Computed values

Calculations on an O atom (neighbours Ga at 1.86 Å (which has 4 O), Ga at 1.86 Å (5 O), Zn at 1.93 Å (4 O)) in InGaZnO₄ (amorphous, quench rate = 3 K/ps) (defect-free, quenched sample 6) with LAK ΔSCF on r2SCAN geometries (remark: not checked against measurements; a learned potential made the glass) yield an O 1s core-level binding energy shift relative to the O average in the defect-free film of 0.14 eV.

Calculations on an ordered monolayer of the amine C18H39N (R-NH2 → RNH2*, R = octadecyl) on bare AlN(10-10) (4.32 molecules per nm², 2 per cell) with BEEF-vdW on rev-vdW-DF2 geometries (remark: this kind of calculation missed its lab check; such changes were mostly too negative; protons moved, so the layer isn't quite the equation's product) yield a work function shift ΔΦ on coating (vacuum-level step, excluding band bending) of -0.35 eV.

With DD-PBE0 + transition-state theory with r2SCAN prefactors, we obtain for H_i in a-Ga-Sn-O (Ga:Sn = 1:1) (mean over sites) (remark: a learned potential made the glass; not checked against measurements; only 5 of 12 sites gave a value) a log10 of the rate in Hz at 100 °C for the lowest-barrier hop that takes H off a metal and into a hydroxyl, charge -1 of 3.9, a log10 of the rate in Hz at 250 °C for the lowest-barrier hop that takes H off a metal and into a hydroxyl, charge -1 of 6.6 and a log10 of the rate in Hz at 400 °C for the lowest-barrier hop that takes H off a metal and into a hydroxyl, charge -1 of 8.1.

With rev-vdW-DF2, we obtain for the solid phase of Fe(C₁₁H₁₆N)₂ (molecular crystal, space group P21212, 2 formula units per primitive cell) (remark: this method missed its lab check on differences between like compounds; melting and decomposition are ignored; this method overstates metal-organics' vapor pressures, on average over tenfold; this functional's sublimation energies depend on the pseudopotentials) a log₁₀(P_sat/Pa) at 25 °C of -6.2, a log₁₀(P_sat/Pa) at 150 °C of 0.6, a log₁₀(P_sat/Pa) at 200 °C of 2.3, a log₁₀(P_sat/Pa) at 250 °C of 3.7 and a sublimation temperature T_sub at a vapour pressure of 1 mmHg of 467 K.

With harmonic transition-state theory on RPBE//rev-vdW-DF2, we obtain for the reaction HfI4* + SiI3* → HfI3* + SiI4* on Si-terminated HfSi(210) (axes b < c < a) (remark: an adsorbate has partly split; close to its periodic image, so may depend on the cell's size; the barrier may be too low, as DFT didn't follow the whole path; a much lower path may exist) a log10(k_f/s⁻¹) at 200 °C, per site at unit coverages of -0.9, a log10(k_f/s⁻¹) at 300 °C, per site at unit coverages of 1.4 and a log10(k_f/s⁻¹) at 400 °C, per site at unit coverages of 2.9.

With r2SCAN on HSE06 geometries, we obtain for Co_Ge in diamond-cubic Ge (at the measured lattice, charge -2, spin 3/2, about Td symmetry, nucleus: Ge with 1 Co at 2.35 Å and 3 Ge at 2.45 Å, 2.35 Å from the atom with the most spin, mean of 4 alike) (remark: the isotropic part lacks core polarization) an isotropic component of the germanium-73 hyperfine tensor of -12.3 MHz and a b(⁷³Ge) (hyperfine tensor with A∥ = a + 2b) of -0.28 MHz.

Calculations on the Cu-Cl pair (Cu on Ru's site and Cl off-centre on a vacant Ru site) in Ru (No. 194) (96-site supercell) with RPBE on rescaled r2SCAN geometries (remark: not checked against measurements; may include binding to the vacancy beside Cl; only an order of magnitude, with no vibrational entropy) yield a base-10 logarithm of the mass-action constant for pair formation at 100 °C (dilute solution, concentrations per host atom) of 5.5 and a base-10 logarithm of the mass-action constant for pair formation at 400 °C (dilute solution, concentrations per host atom) of 3.4.

Calculations on Ga on Hf's site next to Si on Hf's site in HfZrO4 (Pc) (polar orthorhombic phase, Hf and Zr in alternate (001) planes, charge 0, spin 1/2, about C1 symmetry, nucleus: Zr with 7 O at 2.01 to 2.39 Å, 2.39 Å from the atom with the most spin) with hybrid DFT (HSE06) (remark: a lower, rearranged state exists) yield a ⁹¹Zr nuclear quadrupole coupling constant (NQCC) of -56.9 MHz, an asymmetry parameter η of 0.38, a Voronoi atomic spin population ρ of -0.004 electrons, a s contribution to the site's PAW-sphere spin magnetisation of -0.001 electrons and an atomic d spin population ρ_d (PAW sphere) of -0.003 electrons.

With harmonic transition-state theory on rev-vdW-DF2, we obtain for the reaction AlH3(N(CH3)3)* → AlH2(N(CH3)3)* + H* on Al/Ru-terminated RuAl(110) (remark: this method missed its lab check on barriers; it probably has a faster way to split) a decadic logarithm of the forward rate coefficient in s⁻¹ at 200 °C of 12.9, a decadic logarithm of the forward rate coefficient in s⁻¹ at 300 °C of 13.0, a decadic logarithm of the forward rate coefficient in s⁻¹ at 400 °C of 13.0, a lg(k_rev/s⁻¹) at 300 °C, site-normalised, unit coverages of 9.9 and a log10 of the reaction probability per gas-surface collision at 300 °C of 0.0.

With BEEF-vdW on rev-vdW-DF2 geometries, we obtain for an ordered monolayer of the thiol C11H22S (R-SH → RS* + ½ H2, R = undec-10-enyl) on clean Cu(100) single-crystal surface (3.94 molecules per nm², 1 per cell) (remark: this kind of calculation missed its lab check; without the metal adatoms that real thiolates bind; such changes were mostly too negative) a coating-induced work function change of -1.04 eV.

With optB86b-vdW, we obtain for a bilayer of HfSSe (S-Hf-Se from the bottom) on HfSSe (Se-Hf-S from the bottom) in AcB AcB stacking (sites lettered from the bottom, anions in capitals) (remark: not checked against measurements) an in-plane rigid-layer mode frequency of 15.1 cm-1 and a layer-breathing phonon frequency with the layers treated as rigid of 29.8 cm-1.

With binary-encounter-Bethe (BEB) theory on Hartree-Fock orbitals with an ωB97M-V threshold, we obtain for gaseous Hf(SH) (name: (sulfanyl)hafnium) (remark: not checked against measurements; its ionization threshold is unsure) a k_iz (Maxwellian, T_e = 2 eV) of 2e-15 m³/s and a k_iz (Maxwellian, T_e = 3 eV) of 9e-15 m³/s.

With ωB97M-V/SMD//B3LYP-D4, we obtain for intermediate 2 of the SiF₃-OSiH₃ + OH⁻ reaction in water (Si–O scission, cluster model of SiO₂) (4 further explicit waters, etchant at 1 mol/L, associative path; at this point: adduct) a Wiberg index of the scissile Si–O bond to the leaving group of 0.54, an IAO partial charge of the central Si of 1.93 e and an IAO charge q(O) of the leaving atom of -1.01 e.

With DFT (LDA), we obtain for layered hexagonal (held flat) GaN with Li on 4.17% of the cation sites and Si on 8.33% of the cation sites (stress-free, one quasi-random Ga42Si4Li2N48 cell) (remark: not checked against measurements) an a lattice parameter of 3.265 Å and a unit-cell dimension along the c axis of 4.606 Å.

With ωB97M-V//ωB97X-D3(BJ), we obtain for the BH(NiPr₂) + H⁻ channel of DEA to gaseous BH₂(NiPr₂) (remark: not checked against measurements) a thermodynamic threshold energy at 0 K of 3.79 eV.

With ωB97M-V/SMD//B3LYP-D4, we obtain for the aqueous reaction Si(NHSiH₃)(NH₂)₂-NH₂ + H₂PO₄⁻ (Si–N scission, SiN_x cluster model) (3 further explicit waters, etchant at 1 mol/L, associative path) (remark: this method missed its lab check; ωB97M-V's Si-N barriers are far below those from measured etch rates) a gas-phase electronic energy component of the Gibbs free energy of activation at 25 °C of -21.8 kJ mol⁻¹, a continuum solvation component of the Gibbs free energy barrier at 25 °C of -19.1 kJ mol⁻¹, a zero-point correction to the Gibbs free energy barrier at 25 °C of 15.4 kJ mol⁻¹, a thermal enthalpy term ΔH‡_therm of the Gibbs energy of activation at 25 °C of -1.8 kJ mol⁻¹ and a ΔG‡ − ΔH‡ at 25 °C (entropic term, −TΔS‡) of 56.3 kJ mol⁻¹.

With HSE06 on r2SCAN+rVV10 geometries, we obtain for antipolar orthorhombic (Pbca) HfO2 with Ba on 6.25% of the cation sites and compensating vacancies on 3.12% of the O sites (clamped to the polar phase's (001) plane at +2% biaxial strain, in its own lowest orientation, one quasi-random Hf30Ba2O62 cell) (remark: not checked against measurements) a film energy relative to the polar orthorhombic phase (Pca2_1) film of -27.0 meV per formula unit.

With rev-vdW-DF2, we obtain for the band of the antisymmetric Si-O stretch of O bonded to La and two Si (one mode per cell) at the reacting site after the step La-O-H* + HfCl4 → La-O-HfCl3* + HCl (earlier: LaCp3 binds at O-H and loses Cp as CpH, then H2O replaces the grafted group's Cp with OH, releasing CpH (twice)) on (101) surface of α-cristobalite SiO₂ with 4.9 Q³ silanols/nm² (1.6 nm² cell) (remark: the product may have lower forms) an average interatomic distance in the bonds that stretch of 1.651 Å.

With DFT-PBEsol, we obtain for charge-compensated K-doped tetragonal HfO₂ (P42/nmc) with K on 6.25% of cation sites and vacancies on 4.69% of O sites (stress-free, one quasi-random Hf30K2O61 cell) (remark: not checked against measurements; the tetragonal cell is distorted, and is tetragonal only on average; the cell is held, and may deform if free) a mean optical dielectric constant of 4.95.

Calculations on hydrolysis of the Hf–O bond in the HfO₂ cluster model Hf(OH)₃-OHf(OH)₃ by H2O in aqueous solution (1 further explicit water, in pure water, hydrolysis) with ωB97M-V/SMD//B3LYP-D4 (remark: this method missed its lab check; the metal has fewer neighbors than in many solids, so may react far more easily than its film; the metal may hold too few waters; ωB97M-V's barriers on metals are below measured ones; forms with a further bridge, which can be much lower, were left out) yield a gas-phase electronic energy component of the Gibbs free energy of activation at 25 °C of 65.9 kJ mol⁻¹, a continuum solvation component of the Gibbs free energy barrier at 25 °C of -17.6 kJ mol⁻¹, a zero-point correction to the Gibbs free energy barrier at 25 °C of -1.8 kJ mol⁻¹, a thermal enthalpy term ΔH‡_therm of the Gibbs energy of activation at 25 °C of -1.1 kJ mol⁻¹ and a ΔG‡ − ΔH‡ at 25 °C (entropic term, −TΔS‡) of 0.7 kJ mol⁻¹.

With r2SCAN+rVV10, we obtain for N₂ adsorbate on θ-TaN(0001) with 100% NH occupancy of the next N layer sites (coverage 1.12 per nm², intact) (remark: an idealized termination) a shortest nonbonded distance from N of the adsorbed species to H of the substrate surface of 2.53 Å and a maximum change in N–N bond length upon adsorption of 0.002 Å.

Calculations on an O atom (bonded to 1 Ga and 3 Zn; 3.26 Å from the defect) at interstitial H (charge -1; as a hydroxyl; nearest metals Ga at 2.6 Å, In at 2.7 Å, In at 2.7 Å, Zn at 2.8 Å and Zn at 2.8 Å) in amorphous In-Ga-Zn-O (In:Ga:Zn = 3:1:2) with DFT (r2SCAN) (remark: not checked against measurements; a learned potential made the glass; metals trap two of the electrons, and in HSE06 such forms are almost never as stable as charge +1; includes a lasting rearrangement of the glass; without the cell's charged background, about 0.2 eV higher per unit of positive charge; with the core hole its sign may differ) yield an initial-state contribution to the O 1s binding energy shift from the average over O atoms in the defect-free film of -0.34 eV and an initial-state oxygen 1s core-electron binding energy minus that of the same atom without the defect of -0.07 eV.

With rev-vdW-DF2, we obtain for the reaction 2 WOCl4(g) + B2H6(g) → W(s) + WO2Cl2(g) + 2 BCl3(g) + 3 H2(g) (remark: this method missed its lab check, putting depositions too far uphill) a ΔE_el for the reaction of -0.91 eV, a ΔG_rxn (200 °C, each gas at 1 bar) of -3.06 eV, a ΔG_rxn (300 °C, each gas at 1 bar) of -3.42 eV and a ΔG_rxn (400 °C, each gas at 1 bar) of -3.79 eV.

With RPBE//rev-vdW-DF2, we obtain for the surface reaction N₂O* → NO* + N* over Mo(110) in the presence of 2.3 adsorbed acac groups per nm² (1.75 nm² cell, acac: acetylacetonate) (remark: the layer rearranges into a higher form than its reference, and a lower one may exist; an adsorbed state may be short-lived; it may split as it lands; the layer has a lower arrangement that the search missed; the barrier may be too high, as the path starts above the reactants' lowest state) a transition-state energy relative to the adsorbed reactant of 0.67 eV.

Calculations on the Te_P-V_P complex in zinc-blende GaP (charge +1, spin 1/2, about C1 symmetry, nucleus: P with 4 Ga at 2.33 to 2.37 Å, 2.37 Å from the atom with the most spin) with DD-PBE0 on HSE06 geometries (remark: this charge is never the stable one) yield a Voronoi atomic spin population ρ of 0.062 electrons.

Calculations on Pᵢ in ordered Mg₀.₅Zn₀.₅Se (No. 115) (an ordered alloy, with the pure elements as reservoirs) with hybrid DFT (HSE06) (remark: a lower state may be missing; the guest may have taken a host atom's site; not checked against measurements) yield an E_f(q = +3, E_F = E_VBM) of 0.65 eV.

Calculations on the reaction Si-N + CH3OH → Si-OCH3 + H-N of one molecule with one Si-N bond in a-Si₂N₂O (at one 1.73 Å bond picked for a low transition state, with the attacked Si bonded to 1 O and 3 N, and the leaving N to 3 Si at angles of 93° and 156° to the bond) with r2SCAN+rVV10 (remark: a learned potential made the glass; the attacked bond doesn't fully break; a higher saddle may lie on the way) yield a change in zero-point energy from the isolated gas molecule and empty glass to the transition state of 0.01 eV.

Calculations on SiH3SiH2 adsorbed on Ni/Si-terminated NiSi(010) (axes b < a < c) with RPBE//rev-vdW-DF2 (remark: the same calculation in rev-vdW-DF2 missed its lab check) yield an E_f (vs. SiH₄(g), H₂(g)) of -0.71 eV.

Calculations on a Cl atom (bonded to Zn of the surface) of reacted Si2Cl6 (split into Cl5Si2 (on O) and Cl (on Zn)) on (0001) face of wurtzite-structure ZnO after hydroxylation, carrying 5.6 OH bridges per nm² (coverage 0.92 per nm²) with r2SCAN on r2SCAN+rVV10 geometries (remark: the slab has an unscreened polarization field; other products may be lower) yield a ground-state Bader charge of Cl of -0.68 e, a final-state Bader charge of Cl, including the core-hole charge of 0.01 e and an extra electrons in the adsorbate's Bader volumes with the core hole relative to the ground state (overestimate of charge transfer) of 0.25.

Calculations on the aqueous half-reaction [Cu(C5HF6O2)(H2O)4]⁺ + e⁻ ⇌ [Cu(C5HF6O2)(H2O)2] + 2 H2O (ligand, in any protonation state: hexafluoroacetylacetonate) with ωB97M-V/SMD//B3LYP-D4 with 12 explicit outer waters (remark: the method's mean absolute error on like measurements is 0.19 V) yield a standard-state reduction potential referenced to SHE of 0.07 V.

With G0W0@r2SCAN + r2SCAN relaxation energies, we obtain for interstitial Ag in rhombohedral YOF (R-3m) (remark: a lower state may be missing; less sure for a partly filled d or f shell; the carriers may be the host's own; a charge may not be stable; the host's gap may be too narrow; not converged with the cell's size; not checked against measurements) a (2+/+) CTL above the VBM of 0.82 eV.

With LAK on r2SCAN geometries, we obtain for a metal with a share of the trapped electrons at an O vacancy (charge 0) in non-crystalline Ga-Zn oxide of metal composition Ga:Zn = 2:1 (remark: such values missed their lab check; a learned potential made the glass; some sites include a lasting rearrangement of the glass) a maximum absolute ⁷¹Ga quadrupolar coupling constant C_Q among 52 sites where that atom is Ga of 40.3 MHz, a 1σ scatter in the magnitude of C_Q(⁷¹Ga) over 52 sites occupied by Ga of 6.8 MHz, a mean magnitude of the ⁷¹Ga quadrupole coupling constant C_Q over the 46 sites bonded to 3 O of 23.0 MHz and a mean magnitude of the ⁷¹Ga quadrupole coupling constant C_Q over the 6 sites bonded to 4 O of 18.1 MHz.